Calculated properties

Compound  System  Theory  Remark  Result
reaction MoCp2* → Mo(Cp)* + (Cp)* on Mo/N-terminated β-Mo2N(001)  -  harmonic transition-state theory on r2SCAN+rVV10//rev-vdW-DF2  the same calculation in rev-vdW-DF2 missed its lab check on barriers; an adsorbate's ring lies on the surface, and has nearly left its metal  200 °C forward rate constant, log10(k/s⁻¹) 8.2; 300 °C forward rate constant, log10(k/s⁻¹) 9.3; 400 °C forward rate constant, log10(k/s⁻¹) 10.1
Ru(CH2CHCHCH2)(CO)3 adsorbed on Ru(0001) precovered with 10.1 O per nm²  1.59 nm² cell  rev-vdW-DF2  this method missed its lab check on clean surfaces; a ligand is bound by another atom than usual  binding energy to the surface (negative if bound) -1.56 eV; adsorption energy relative to that on the clean surface (positive = destabilized) 2.67 eV